Cu$_4$TeSe$_5$ in I4/m; MACE-MPA-0 (machine-learned potential); E$_{form}$: 0.0 eV/atom
TaRuCo$_2$ in P4/mmm, +2.4% uniaxial strain along [100], other dimensions held; PET-OMAD-S (machine-learned potential); lowest optical phonon frequency at Γ (imaginary shown as negative): 143.1 cm^-1
Zn$_2$CdSe$_3$ in Cmc2$_1$; DFT (PBEsol) (remark: without LO-TO splitting); top zone-centre optical mode: 220 cm^-1
K2CaMnV2O8 in P-3m1; r2SCAN meta-GGA; volume per atom: 14 Å3/atom
Bi2S3 in Pccn, +0.8% biaxial strain in the (001) plane; MACE-MPA-0 (machine-learned potential); E$_{strained}$ − E$_{unstrained}$: 0.566 meV per atom; mean in-plane stress σ$_∥$ (positive = tensile): 0.373 GPa
NiSi in P2$_1$/c; SOGGA; DOS near E$_F$ (about ±0.2 eV): 0.476 states/eV per atom
Fe$_3$Co$_2$Pt$_6$Ni in Amm2, at 3 GPa; PET-OMat-S (machine-learned potential); volume per atom: 13 Å3/atom
Al$_7$Sb$_5$As$_2$ in R3m, -1% biaxial strain in the (0001) plane; TASK; CBM effective mass: 0.36 m₀
Ni$_3$Ag in Pm$\bar{3}$m; DFT (PBEsol); spin polarisation in the vicinity of the Fermi level: -68.97 %; VRH shear modulus G: 79.21 GPa; modulus of elasticity (Hill average): 208.5 GPa; C11: 251.7 GPa; C12: 157.6 GPa; C44: 112.3 GPa
RbGaTe$_2$ in Ama2; TASK; directional harmonic mean hole mass ⟨1/m$_h$*⟩⁻¹: 0.938 m₀
Ag2Se in Cmcm; DFT (PBEsol); calculated minimum direct band gap: 0.443 eV; vs observed: Ag2Se (P212121): band gap = 0.08 eV (293 K)
C52H46S4 in P-1; r²SCAN+D3(BJ); volume per atom: 10 Å3/atom
Ge2N2O in Cmc21, +1% uniaxial strain along [010]; mBJ (remark: doubtful); directional harmonic mean hole mass ⟨1/m$_h$*⟩⁻¹: 1.742 m₀
rock-salt CdS in Fm-3m, -1.5% biaxial strain in the (110) plane; HSE06 hybrid DFT; calculated band-gap energy: 1.1 eV; vs observed: unstrained CdS (phase not stated): band gap = 2.4 eV (direct, bulk)
PF$_3$ in Ama2; HSE06+D3; CBM effective mass: 1.76 m₀
ZnPt$_4$Ni$_2$Pd$_2$ in Imm2, on the lattice of MgPt4Ni2Pd2; HSE06 hybrid DFT; calculated band-gap energy: 0.0 eV